According to TASK on r2SCAN+rVV10 geometries, 2H-MoSe2 (P63/mmc) with Sb on 6.25% of the Se sites (2.0×10²¹ cm⁻³) (bulk layered crystal, periodic array of neutral dopants, at the undoped r2SCAN+rVV10 lattice, no spin-orbit coupling) (remark: not checked against measurements) has a number of free holes per dopant of 1.
According to rev-vdW-DF2, an ordered monolayer of the carboxylic acid C19H38O2 (R-COOH → RCOO* + H*, R = octadecyl, H* on a surface anion) on uncovered (0001) surface of the hexagonal phase of La2O3 (packing density 3.74 molecules/nm², 2 per supercell) (remark: this kind of calculation missed its lab check; such tilts were far too large; includes a rearrangement of the surface) has a mean tilt of the tails from the surface normal of 51 degrees.
According to r2SCAN+rVV10, polar o-ZrO2 with 12.5% of the cations replaced by Ga and 3.12% of the O sites left vacant as compensation (in-plane lattice fixed to the polar phase's (111) plane at 0% biaxial strain, most stable orientation of this phase, one Zr28Ga4O62 special quasirandom structure) (remark: not checked against measurements; the best-oriented polar phase is strongly distorted) has a shortest edge of the pseudocubic cell of 5.034 Å, a middle edge of the pseudocubic cell of 5.090 Å and a longest edge of the pseudocubic cell of 5.264 Å.
At the DD-PBE0 level, interstitial H in amorphous In-Hf oxide (In:Hf = 5:1) (155-atom sample no. 6, Fermi level at the conduction band minimum, against ½H2) (remark: a learned potential made the glass; not checked against measurements; includes a lasting rearrangement of the glass) shows a formation energy at the most stable site (charge -1, as a hydroxyl beside two trapped electrons) of -0.09 eV.
At the DFT-r2SCAN level, F on O's site next to In on Hf's site in monoclinic HfO2 (space group P21/c) (charge -2, on the O site with 3 Hf at 2.04 to 2.14 Å) shows a Bader charge of O (one atom 3.2 Å from the defect's centre) of -1.27 e, a Bader charge of Hf (one atom 3.3 Å from the defect's centre) of 2.66 e, a Bader charge of O (one atom 3.6 Å from the defect's centre) of -1.34 e, a Bader charge of O (one atom 3.7 Å from the defect's centre) of -1.29 e, a Bader charge of O (one atom 4.0 Å from the defect's centre) of -1.32 e and a Bader charge of O (mean over 2 atoms 4.1 Å from the defect's centre) of -1.34 e.
At the PW6B95-D3(BJ)//ωB97X-D3(BJ) level, gaseous Ru(Me-amd)2(NH2)2(CO) (Me-amd: N,N'-dimethylacetamidinate) (remark: a species has a lower, rearranged form) shows an energy of the triplet relative to the singlet of 16.8 kJ/mol.
At the DFT-r2SCAN level, an O atom (bonded to 1 In and 2 Ga; 2.77 Å from the defect) at an O vacancy holding one H (charge +1; as H on metal; the missing O was bonded to 1 In, 1 Ga and 1 Zn; nearest metals Ga at 2.1 Å, Zn at 2.1 Å, In at 2.7 Å, Ga at 2.7 Å and Zn at 3.1 Å) in amorphous indium gallium zinc oxide with an atomic ratio of In:Ga:Zn = 1:4:1 (remark: such values missed their lab check; a learned potential made the glass) shows a quadrupole coupling C_Q of ¹⁷O of 5.42 MHz and a field-gradient asymmetry η of 0.39.
According to r2SCAN+rVV10 on rev-vdW-DF2 geometries, an ordered monolayer of the carboxylic acid C19H38O2 (R-COOH → RCOO* + H*, R = octadecyl, H* on a surface anion) on bare tetragonal SrTiO3(001), TiO2-ended (packing density 4.95 molecules/nm², 3 per supercell) (remark: not checked against measurements) has a reaction energy per molecule (from the uncoated surface and the gas, negative if favourable) of -3.44 eV.
At the HSE06-D3(BJ)//r2SCAN+rVV10 with a ωB97M-V cluster correction level, the etch step (*Si)3CF + HF(g) → (*Si)2CHF + *SiF (HF breaking the C-Si back bond) on 4H-SiC(000-1), with one F on each top C atom (0.98 nm² cell) (remark: not checked against measurements; on the hexagonally stacked one of this polytype's two terraces) shows an adsorption energy before reaction (negative if bound) of -0.07 eV.
According to HSE06 on r2SCAN geometries, molybdenum interstitial in amorphous Y2O3 (averaged over cells with only the lowest-energy site of each counted) (remark: not checked against measurements; a learned potential made the glass; charge or spin leaves the guest in some cells) has a transition level above valence band (+1/0) of 4.34 eV.
At the PBEsol on rescaled r2SCAN geometries level, F(i) diffusion in hexagonal Ta2AlC (space group P63/mmc) (remark: not checked against measurements) shows a migration barrier for diffusion within the (001) plane (without zero-point energy) of 1.46 eV and a migration barrier for diffusion within the (001) plane (with zero-point energy from r2SCAN) of 1.46 eV.
According to binary-encounter-Bethe (BEB) theory on G0W0 levels//ωB97X-D3(BJ), gaseous Fe(NO)2 (name: dinitrosyliron) (remark: not checked against measurements; spin-contaminated) has a total electron-impact ionization cross section at 10 eV of 0.218 Å², a total electron-impact ionization cross section at 12 eV of 0.696 Å², a total electron-impact ionization cross section at 15 eV of 1.52 Å², a total electron-impact ionization cross section at 20 eV of 3.27 Å², a total electron-impact ionization cross section at 30 eV of 6.19 Å² and a total electron-impact ionization cross section at 50 eV of 9.03 Å².